First-principles data

[r2SCAN+DMFT at 600 K with U = 6.3 eV and a fixed double counting, paramagnetic] Hf2Nb2Fe7Rh in R3m, u: 6.3, double counting: fixed, bands: r2scan, kelvin: 600: energy gap from paramagnetic DMFT = 0.0 eV, largest long-lived local moment of the paramagnet along a single axis from dynamical mean-field theory = 0.83 Bohr magnetons, largest equal-time local moment along one axis in DMFT = 1.99 Bohr magnetons